{"formula": "gaseous TiCl2(NH3)", "case": "name: amminedichlorotitanium", "xc": "binary-encounter-Bethe (BEB) theory on G0W0 levels//ωB97X-D3(BJ)", "remark": "not checked against measurements", "total electron-impact ionization cross section at 8 eV [Å²]": 0.0903, "total electron-impact ionization cross section at 10 eV [Å²]": 0.358, "total electron-impact ionization cross section at 12 eV [Å²]": 1.09, "total electron-impact ionization cross section at 15 eV [Å²]": 3.43, "total electron-impact ionization cross section at 20 eV [Å²]": 6.76, "total electron-impact ionization cross section at 30 eV [Å²]": 11.1}
{"formula": "gaseous GaH(OtBu)", "case": "name: (tert-butoxo)hydridogallium", "xc": "binary-encounter-Bethe (BEB) theory on G0W0 levels//ωB97X-D3(BJ)", "remark": "not checked against measurements", "total electron-impact ionization cross section at 8 eV [Å²]": 0.0121, "total electron-impact ionization cross section at 10 eV [Å²]": 0.255, "total electron-impact ionization cross section at 12 eV [Å²]": 0.781, "total electron-impact ionization cross section at 15 eV [Å²]": 2.43, "total electron-impact ionization cross section at 20 eV [Å²]": 6.23, "total electron-impact ionization cross section at 30 eV [Å²]": 11.6}
{"formula": "gaseous ZrI2", "case": "name: zirconium diiodide", "xc": "binary-encounter-Bethe (BEB) theory on G0W0 levels//ωB97X-D3(BJ)", "remark": "not checked against measurements", "total electron-impact ionization cross section at 8 eV [Å²]": 0.0759, "total electron-impact ionization cross section at 10 eV [Å²]": 0.612, "total electron-impact ionization cross section at 12 eV [Å²]": 2.95, "total electron-impact ionization cross section at 15 eV [Å²]": 6.56, "total electron-impact ionization cross section at 20 eV [Å²]": 10.7, "total electron-impact ionization cross section at 30 eV [Å²]": 15.1}
{"formula": "gaseous Ta(NtBu)(NEt2)", "case": "name: (tert-butylimido)(diethylamido)tantalum", "xc": "binary-encounter-Bethe (BEB) theory on G0W0 levels//ωB97X-D3(BJ)", "remark": "not checked against measurements", "total electron-impact ionization cross section at 8 eV [Å²]": 1.11, "total electron-impact ionization cross section at 10 eV [Å²]": 2.51, "total electron-impact ionization cross section at 12 eV [Å²]": 4.19, "total electron-impact ionization cross section at 15 eV [Å²]": 7.97, "total electron-impact ionization cross section at 20 eV [Å²]": 15.7, "total electron-impact ionization cross section at 30 eV [Å²]": 26.1}
{"formula": "gaseous ZrMe(OMe)", "case": "name: methoxo(methyl)zirconium", "xc": "binary-encounter-Bethe (BEB) theory on G0W0 levels//ωB97X-D3(BJ)", "remark": "not checked against measurements; a ground state's spin is unsure", "total electron-impact ionization cross section at 8 eV [Å²]": 0.750, "total electron-impact ionization cross section at 10 eV [Å²]": 1.71, "total electron-impact ionization cross section at 12 eV [Å²]": 2.86, "total electron-impact ionization cross section at 15 eV [Å²]": 4.73, "total electron-impact ionization cross section at 20 eV [Å²]": 7.83, "total electron-impact ionization cross section at 30 eV [Å²]": 11.7}
{"formula": "gaseous GeHEt2", "case": "name: diethylhydridogermanium", "xc": "binary-encounter-Bethe (BEB) theory on G0W0 levels//ωB97X-D3(BJ)", "remark": "not checked against measurements", "total electron-impact ionization cross section at 8 eV [Å²]": 0.0553, "total electron-impact ionization cross section at 10 eV [Å²]": 0.415, "total electron-impact ionization cross section at 12 eV [Å²]": 1.14, "total electron-impact ionization cross section at 15 eV [Å²]": 2.98, "total electron-impact ionization cross section at 20 eV [Å²]": 6.92, "total electron-impact ionization cross section at 30 eV [Å²]": 12.4}
{"formula": "gaseous AlMe(PH3)", "case": "name: methyl(phosphine)aluminium", "xc": "binary-encounter-Bethe (BEB) theory on G0W0 levels//ωB97X-D3(BJ)", "remark": "not checked against measurements", "total electron-impact ionization cross section at 8 eV [Å²]": 0.345, "total electron-impact ionization cross section at 10 eV [Å²]": 1.25, "total electron-impact ionization cross section at 12 eV [Å²]": 2.24, "total electron-impact ionization cross section at 15 eV [Å²]": 4.09, "total electron-impact ionization cross section at 20 eV [Å²]": 7.26, "total electron-impact ionization cross section at 30 eV [Å²]": 10.9}
{"formula": "gaseous Cr(C2Me2)(CO)4", "case": "name: (2-butyne)tetracarbonylchromium", "xc": "binary-encounter-Bethe (BEB) theory on Hartree-Fock orbitals with an ωB97M-V threshold", "remark": "not checked against measurements", "total electron-impact ionization cross section at 8 eV [Å²]": 0.0688, "total electron-impact ionization cross section at 10 eV [Å²]": 0.371, "total electron-impact ionization cross section at 12 eV [Å²]": 1.10, "total electron-impact ionization cross section at 15 eV [Å²]": 2.38, "total electron-impact ionization cross section at 20 eV [Å²]": 5.85, "total electron-impact ionization cross section at 30 eV [Å²]": 12.9}
{"formula": "gaseous Hf(OiPr)", "case": "name: isopropoxohafnium", "xc": "binary-encounter-Bethe (BEB) theory on G0W0 levels//ωB97X-D3(BJ)", "remark": "not checked against measurements", "total electron-impact ionization cross section at 8 eV [Å²]": 1.32, "total electron-impact ionization cross section at 10 eV [Å²]": 2.82, "total electron-impact ionization cross section at 12 eV [Å²]": 4.14, "total electron-impact ionization cross section at 15 eV [Å²]": 6.17, "total electron-impact ionization cross section at 20 eV [Å²]": 9.66, "total electron-impact ionization cross section at 30 eV [Å²]": 14.0}
{"formula": "gaseous SiMe2(NEt2)", "case": "name: (diethylamido)dimethylsilicon", "xc": "binary-encounter-Bethe (BEB) theory on G0W0 levels//ωB97X-D3(BJ)", "remark": "not checked against measurements", "total electron-impact ionization cross section at 8 eV [Å²]": 0.264, "total electron-impact ionization cross section at 10 eV [Å²]": 0.813, "total electron-impact ionization cross section at 12 eV [Å²]": 1.60, "total electron-impact ionization cross section at 15 eV [Å²]": 3.98, "total electron-impact ionization cross section at 20 eV [Å²]": 9.64, "total electron-impact ionization cross section at 30 eV [Å²]": 17.6}
{"formula": "gaseous Si(NEt2)(OMe)2", "case": "name: (diethylamido)dimethoxosilicon", "xc": "binary-encounter-Bethe (BEB) theory on G0W0 levels//ωB97X-D3(BJ)", "remark": "not checked against measurements", "total electron-impact ionization cross section at 8 eV [Å²]": 0.0745, "total electron-impact ionization cross section at 10 eV [Å²]": 0.494, "total electron-impact ionization cross section at 12 eV [Å²]": 1.21, "total electron-impact ionization cross section at 15 eV [Å²]": 3.62, "total electron-impact ionization cross section at 20 eV [Å²]": 9.39, "total electron-impact ionization cross section at 30 eV [Å²]": 18.1}
{"formula": "gaseous HfMe2", "case": "name: dimethylhafnium", "xc": "binary-encounter-Bethe (BEB) theory on G0W0 levels//ωB97X-D3(BJ)", "remark": "not checked against measurements; the spin-orbit correction may lower a closed shell slightly too much", "total electron-impact ionization cross section at 8 eV [Å²]": 0.783, "total electron-impact ionization cross section at 10 eV [Å²]": 1.78, "total electron-impact ionization cross section at 12 eV [Å²]": 2.98, "total electron-impact ionization cross section at 15 eV [Å²]": 4.81, "total electron-impact ionization cross section at 20 eV [Å²]": 7.78, "total electron-impact ionization cross section at 30 eV [Å²]": 11.2}